Computed values

Compound, Case, Functional, Remark, Result
a-InZnO (In:Zn = 1:2), "Zn atom (neighbours O at 1.95, 2.03, 2.03 and 2.09 Å; nearest metal Zn at 2.86 Å; 3.27 Å from the defect) at an O vacancy (charge +2; the missing O was bonded to 1 In and 3 Zn; nearest metals Zn at 1.6 Å, Zn at 2.2 Å, Zn at 2.2 Å, In at 3.2 Å and In at 3.3 Å)", LAK on r2SCAN geometries, such values missed their lab check; a learned potential made the glass; includes a lasting rearrangement of the glass, C_Q(⁶⁷Zn) -12.1 MHz; quadrupole asymmetry parameter η 0.81
a-InZnO (In:Zn = 1:5), "Zn atom (bonded to 4 O at 1.94 to 2.00 Å), defect-free, quenched sample 5", HSE06 on r2SCAN geometries, such values missed their lab check; a learned potential made the glass, C_Q(⁶⁷Zn) 22.5 MHz
a-GaZnO (Ga:Zn = 1:5), "Zn atom (bonded to 5 O at 1.93 to 2.27 Å), defect-free, quenched sample 6", DFT (r2SCAN), such values missed their lab check; a learned potential made the glass, C_Q(⁶⁷Zn) -24.9 MHz; quadrupole asymmetry parameter η 0.83
"amorphous mixed oxide of indium, gallium and zinc in the atomic proportions 2:1:3", "Zn atom (bonded to 4 O and 1 H; to 4 O without the defect; 1.89 Å from the defect) at an O vacancy holding one H (charge +1; as H on metal; the missing O was bonded to 1 Ga and 2 Zn; nearest metals Ga at 1.8 Å, Zn at 1.9 Å, Zn at 2.1 Å, Zn at 2.9 Å and Ga at 3.3 Å)", HSE06 on r2SCAN geometries, such values missed their lab check; a learned potential made the glass, C_Q(⁶⁷Zn) -18.6 MHz
a-GaZnO (Ga:Zn = 1:1), "Zn atom (bonded to 5 O at 1.99 to 2.47 Å), defect-free, quenched sample 7", DFT (r2SCAN), such values missed their lab check; a learned potential made the glass, C_Q(⁶⁷Zn) -20.6 MHz; quadrupole asymmetry parameter η 0.79
a-GaZnO (Ga:Zn = 1:2), "Zn atom (bonded to 4 O; 2.43 Å from the defect) at interstitial H (charge -1; as a hydroxyl; nearest metals Zn at 2.2 Å, Zn at 2.4 Å, Zn at 2.4 Å, Zn at 2.5 Å and Zn at 2.6 Å)", HSE06 on r2SCAN geometries, "such values missed their lab check; a learned potential made the glass; metals trap two of the electrons, and in HSE06 such forms are almost never as stable as charge +1; includes a lasting rearrangement of the glass; the sign means little, as η is near 1", C_Q(⁶⁷Zn) -25.1 MHz
amorphous In-Zn oxide (In:Zn = 1:3), "Zn atom (bonded to 4 O; 3.03 Å from the defect) at an O vacancy holding one H (charge -1; as H on metal; the missing O was bonded to 1 In and 3 Zn; nearest metals Zn at 1.9 Å, Zn at 2.1 Å, Zn at 2.1 Å, In at 2.2 Å and Zn at 3.1 Å)", HSE06 on r2SCAN geometries, "such values missed their lab check; a learned potential made the glass; it may ionize in a larger cell; metals trap two of the electrons, and in HSE06 such forms are almost never as stable as charge +1", C_Q(⁶⁷Zn) 38.1 MHz
a-GaZnO (Ga:Zn = 2:1), "Zn atom (bonded to 4 O at 1.84 to 2.09 Å), defect-free, quenched sample 6", HSE06 on r2SCAN geometries, "such values missed their lab check; a learned potential made the glass; the sign means little, as η is near 1", C_Q(⁶⁷Zn) 29.2 MHz
amorphous In-Zn oxide (In:Zn = 1:1), "Zn atom (bonded to 4 O at 1.90 to 2.03 Å) (the higher in coupling of 2 such), defect-free, quenched sample 5", DFT (r2SCAN), such values missed their lab check; a learned potential made the glass, C_Q(⁶⁷Zn) 23.4 MHz; quadrupole asymmetry parameter η 0.68
"amorphous mixed oxide of indium, gallium and zinc in the atomic proportions 2:1:2", "Zn atom (bonded to 5 O; to 4 O without the defect; 3.27 Å from the defect) at an O vacancy with one H 3.2 Å away (charge -1; as H on metal; the missing O was bonded to 1 In, 1 Ga and 2 Zn; the metals nearest to the vacant site are Ga at 1.5 Å, In at 1.9 Å, Zn at 2.2 Å, In at 3.0 Å and In at 3.6 Å)", DFT (r2SCAN), "such values missed their lab check; a learned potential made the glass; metals trap two of the electrons, and in HSE06 such forms are almost never as stable as charge +1; the sign means little, as η is near 1", C_Q(⁶⁷Zn) 18.5 MHz; quadrupole asymmetry parameter η 0.96
"amorphous mixed oxide of indium, gallium and zinc in the atomic proportions 1:3:6", "Zn atom (bonded to 4 O; 3.10 Å from the defect) at interstitial H (charge -1; as H on metal; nearest metals Zn at 1.7 Å, Zn at 1.7 Å, Ga at 2.9 Å, Zn at 3.1 Å and Ga at 3.4 Å)", HSE06 on r2SCAN geometries, "such values missed their lab check; a learned potential made the glass; usually not the lowest form at this charge; the sign means little, as η is near 1", C_Q(⁶⁷Zn) 14.6 MHz
"amorphous mixed oxide of indium, gallium and zinc in the atomic proportions 5:1:6", "Zn atom (bonded to 4 O; 3.59 Å from the defect) at an O vacancy with one H 3.7 Å away (charge -1; as H on metal; the missing O was bonded to 2 In and 2 Zn; the metals nearest to the vacant site are Zn at 1.8 Å, In at 2.0 Å, Zn at 2.3 Å, In at 2.7 Å and In at 3.4 Å)", DFT (r2SCAN), "such values missed their lab check; a learned potential made the glass; it may ionize in a larger cell; metals trap two of the electrons, and in HSE06 such forms are almost never as stable as charge +1", C_Q(⁶⁷Zn) -12.0 MHz; quadrupole asymmetry parameter η 0.70